Within r2SCAN, an yttrium atom occupying a titanium lattice site (YTi) in osbornite (NTi) (remark: not checked against measurements) is found to have a relaxation volume of 9.5 Å³, a slope of the formation energy with tensile biaxial strain in the (001) plane of -274 meV/% and a slope of the formation energy with tensile strain under uniaxial stress along [100] of -113 meV/%. Within HSE06, the phosphorus-vacancy pair (PIn–VIn) in zinc-blende InP (F-43m) (in its lowest form at each charge) is found to have a relaxation volume (charge -1, Fermi level at the valence band top) of -37.4 Å³, a relaxation volume (charge -1, Fermi level at the conduction band bottom) of -51.6 Å³, a slope of the formation energy with tensile biaxial strain in the (001) plane (charge -1, Fermi level at the valence band top, minimum over orientations) of 111 meV/%, a slope of the formation energy with tensile biaxial strain in the (001) plane (charge -1, Fermi level at the valence band top, maximum over orientations) of 170 meV/%, a slope of the formation energy with tensile strain under uniaxial stress along [110] (charge -1, Fermi level at the valence band top, minimum over orientations) of 34 meV/% and a slope of the formation energy with tensile strain under uniaxial stress along [110] (charge -1, Fermi level at the valence band top, maximum over orientations) of 85 meV/%. Rhodium at a substitutional site (RhSi) in diamond cubic Si (in its lowest form at each charge) was studied in r2SCAN, where its relaxation volume (charge 0) equals -3.6 Å³, its slope of the formation energy with tensile biaxial strain in the (001) plane (charge 0, minimum over orientations) equals -13 meV/%, its slope of the formation energy with tensile biaxial strain in the (001) plane (charge 0, maximum over orientations) equals 48 meV/%, its slope of the formation energy with tensile strain under uniaxial stress along [110] (charge 0, minimum over orientations) equals -52 meV/% and its slope of the formation energy with tensile strain under uniaxial stress along [110] (charge 0, maximum over orientations) equals 39 meV/%. Within HSE06, a zinc atom occupying a silicon lattice site (ZnSi) in beta-N4Si3 (in its lowest form at each charge) (remark: not checked against measurements) is found to have a relaxation volume (charge 0) of 9.2 Å³. A fluorine interstitial (F_i) in diamond-cubic Ge (in its lowest form at each charge) was studied in DD-r²SCAN, where its relaxation volume (charge +1, Fermi level at the valence band top) equals 18.2 Å³, its relaxation volume (charge +1, Fermi level at the conduction band bottom) equals 26.0 Å³, its slope of the formation energy with tensile biaxial strain in the (001) plane (charge +1, Fermi level at the valence band top, minimum over orientations) equals -110 meV/%, its slope of the formation energy with tensile biaxial strain in the (001) plane (charge +1, Fermi level at the valence band top, maximum over orientations) equals -109 meV/%, its slope of the formation energy with tensile strain under uniaxial stress along [110] (charge +1, Fermi level at the valence band top, minimum over orientations) equals -91 meV/% and its slope of the formation energy with tensile strain under uniaxial stress along [110] (charge +1, Fermi level at the valence band top, maximum over orientations) equals -16 meV/%. An oxygen vacancy defect (VO) in rutile GeO2 (P42/mnm) (in its lowest form at each charge) was studied in HSE06 (remark: not checked against measurements), where its relaxation volume (charge +2, Fermi level at the valence band top) equals 3.6 Å³, its relaxation volume (charge +2, Fermi level at the conduction band bottom) equals 20.5 Å³, its slope of the formation energy with tensile biaxial strain in the (001) plane (charge +2, Fermi level at the valence band top) equals -56 meV/% and its slope of the formation energy with tensile strain under uniaxial stress along [100] (charge +2, Fermi level at the valence band top) equals -15 meV/%. The boron-phosphorus pair (BSi–PSi) in 3C-CSi (F-43m) (in its lowest form at each charge) was studied in HSE06 (remark: not checked against measurements), where its relaxation volume (charge 0) equals -9.1 Å³, its slope of the formation energy with tensile biaxial strain in the (001) plane (charge 0, minimum over orientations) equals 173 meV/%, its slope of the formation energy with tensile biaxial strain in the (001) plane (charge 0, maximum over orientations) equals 179 meV/%, its slope of the formation energy with tensile strain under uniaxial stress along [110] (charge 0, minimum over orientations) equals 89 meV/% and its slope of the formation energy with tensile strain under uniaxial stress along [110] (charge 0, maximum over orientations) equals 95 meV/%. Within r2SCAN, H bound to the Al vacancy in trigonal Al3Ni2 (P-3m1) (the lowest of the inequivalent Al sites, H next to 1 Ni) (remark: rough, from a coarse k-mesh) is found to have a relaxation volume of -2.6 Å³.